Computed values

Crystal  Symmetry  Functional  Cell volume per atom [Å³/atom]
Mg$_3$Mo$_2$O$_7$  #9  r2SCAN+U  11
BaSrO$_2$  #166  r²SCAN  19